First-principles data

Formula; Symmetry; Functional; Result
orthorhombic KPbVO4; Pnma, No. 62; r2SCAN; "calculated least direct gap 3.61 eV; calculated band gap with spin-orbit coupling 3.45 eV"
monoclinic MgZr5In6; C2/m, No. 12; r2SCAN; volume 22 Å³ per atom
tetragonal CaAl6; P4/nbm, No. 125; r2SCAN; "width of hyperbolic range 0.00 eV; mean interband ε2 from 800 to 2500 nm 48"
PdSb2; Pnnm; r2SCAN; "elastic constant (C44) 28.6 GPa; elastic constant (C55) 44.3 GPa; elastic constant (C66) 49.7 GPa"